Simulation summary

BCl$_{3}$ on Mo(321); detailed balance with unit sticking on r²SCAN+rVV10//rev-vdW-DF2 (remark: the same calculation in rev-vdW-DF2 missed its lab check on binding energies; some starts fell apart, so it may be short-lived); log10 of the desorption rate constant in s⁻¹ (200 °C): -11.4; log10 of the desorption rate constant in s⁻¹ (300 °C): -6.6; log10 of the desorption rate constant in s⁻¹ (400 °C): -3.3